Simulation summary

Crystal & Space group & Method & Theoretical band gap [eV] \\
\hline
As1 Br6 Rb3 & P2_1/c & HSE06 & 3.87 \\
Ba1 Ca1 O4 Si1 & P2_1/m & HSE06 & 6.24 \\
At1 Hf1 N1 & Pmmn & HSE06 & 1.94 \\
C4 K3 N4 O2 Tc1 & P-1 & r2SCAN & 2.59 \\
Ac2 Hf1 Mg1 O6 & P2_1/c & r2SCAN & 5.44 \\
CrSbO4 & P21/c & HSE06 & 3.66 \\
As4 Ca3 Zn2 & C2/m & HSE06 & 0.00 \\
Ce1 Na3 Sc3 Se8 & R-3m & HSE06 & 1.93 \\